Calculated properties

Within r²SCAN+U, TlNiGaO4 (Imma) is found to have a m$_{e}$* of 0.21 m₀.